Computed values

Sc2GaBAl4N8 in I-4m2 by DFT-LDA (remark: doubtful: it includes the strain energy of another functional's geometry) → enthalpy of mixing ΔH_mix from the P-42m end members ScGaAl2N4 and ScBAl2N4 36.16 meV atom⁻¹
alpha-PtO2 in P-3m1, sheet, 2 layers by DFT-LDA → conduction band minimum below the vacuum level 5.5 eV
In2AlAs2Sb in P3m1, (11-20) surface plane, 6.5 Å film by DFT (PBEsol) → conduction band minimum below the vacuum level 4.7 eV
Zr2TiSe6 in C2/m, ultrathin sheet, 1 layer by rev-vdW-DF2 (remark: doubtful: the gap is so narrow that the bands may be crossed or inverted) → calculated lowest direct bandgap 0.102 eV